DFT results

r2SCAN+rVV10 run on Sb2Te3 in Pnma, (301) surface finished: surface energy = 0.2 J/m²
the RPA on a reaction (on r2SCAN's orbitals) run on Au2Mg7Pt2 in Imm2 finished: energy to give off solid Mg by the RPA = 0.17 eV per Mg atom
r²SCAN run on B1 InP finished: bulk modulus = 85 GPa [lab value: bulk modulus = 130 GPa (NaCl, high-pressure phase, extrapolated to zero pressure, ADXD)]
HSE06 with spin-orbit coupling run on enargite-type Cu3PS4 finished: excess of the least direct gap over the band gap by HSE06 with spin-orbit coupling = 0.10 eV, narrowing of HSE06's band gap by spin-orbit coupling = 0.00 eV